## SnC₂N₂Se₂ [P1̄]
r2SCAN+rVV10 results
harmonic mean of the directional hole effective masses: 0.642 m_0

## BaCuPS4 [I-4]
HSE06 results
remark: doubtful
harmonic mean of the directional hole effective masses: 2.545 m_0

## KSb [P2₁/c]
r2SCAN results
harmonic mean of the directional hole effective masses: 1.480 m_0

## BeZn₄Se₃Te₂ [Imm2]
PBEsol results
harmonic mean of the directional hole effective masses: 0.241 m_0

## KMgAsO₄ [I4̄]
PBEsol results
remark: doubtful
harmonic mean of the directional hole effective masses: 6.107 m_0

## LiCa₂AgCl₆ [R3], ε_biax = +2% in the (0001) plane, all other strains zero
r2SCAN results
remark: doubtful
harmonic mean of the directional hole effective masses: 4.017 m_0

## Pb₄HgS₃Se₂ [I4/mmm]
TASK results
harmonic mean of the directional hole effective masses: 0.239 m_0

## Cs₂Rb₂KCuAs₂ [R3̄m], cell parameters taken from Cs₂Rb₂KCuSb₂
r2SCAN results
remark: doubtful
harmonic mean of the directional hole effective masses: 1.968 m_0

## ZnSc₂SnN₄ [Pm]
r2SCAN results
remark: doubtful
harmonic mean of the directional hole effective masses: 3.738 m_0

## LiAg2PCl6 [R3]
PBEsol results
remark: doubtful
harmonic mean of the directional hole effective masses: 1.458 m_0

## C₆H₂B₂Cl₂Se₄ [P1̄], pressure: 2 GPa
LDA results
remark: doubtful
harmonic mean of the directional hole effective masses: 2.044 m_0

## CSe2 [Pbcn]
rVV10 results
remark: doubtful
harmonic mean of the directional hole effective masses: 0.663 m_0

## m-zirconium oxide, applied [010]–[100] shear of +4.5%
r2SCAN results
remark: doubtful
harmonic mean of the directional hole effective masses: 2.698 m_0

## ScSeF [Pmmn]
vdW-DF results
remark: doubtful
harmonic mean of the directional hole effective masses: 0.473 m_0

## NaAgTlPO4 [I-4]
r2SCAN+D3(BJ) results
harmonic mean of the directional hole effective masses: 2.114 m_0

## K₂SCl₄I₂ [I4/mmm]
r2SCAN results
harmonic mean of the directional hole effective masses: 1.082 m_0